Computed values

compound & symmetry & system & theory & result \\
\hline
V4P3N & P6_3/mmc, no. 194 & - & DFT (r2SCAN) & incompressibility 177 GPa \\
PdPtS2 & P4_2/m, no. 84 & - & hybrid DFT (HSE06) & largest principal value of the lattice thermal conductivity tensor at room temperature (HSE06, phonon BTE) 32.17 W/m·K \\
Hf2BeAs2 & P63/mmc & (10-12) surface & DFT (r2SCAN) & work function Φ 3.9 eV \\
SrCuZnAl3 & P-6m2 & - & phonons alone in r²SCAN, at 300 K & r2SCAN electron mean free path at room temperature 15.4 nm \\
LiAg3Sc4S8 & R-3m, no. 166 & - & r²SCAN+rVV10 & incompressibility 80 GPa \\
CsTi4Ge2Si2Te4 & C222, no. 21 & - & DFT (r2SCAN) & mass density 5.22 g/cm3; ΔE vs. competing phases 32 meV per atom; cohesive energy E_c 4.26 eV atom⁻¹; DOS(E_F) 0.34 per eV per atom \\
MgTa4O11 & C2, no. 5 & - & DFT (r2SCAN) & incompressibility 155 GPa \\
LiPtO(AsO4) & P-1, no. 2 & - & DFT (r2SCAN) & E_form -1.2 eV atom⁻¹ \\